DFT results

diamond(111), with one H on each top C atom, after adsorbing 1.1 HCl per nm², surface area of 0.88 nm² per cell by r2SCAN+rVV10 (remark: a rebuilt layer, which a real surface needn't reach; from a provisional projection) → initial-state average ICOHP of the back bonds to C left unbroken, for surface C that gains 1 added Cl neighbours -10.78 eV, ICOHP_avg,after of retained C–C back bonds for surface C coordinated by 1 added Cl -11.09 eV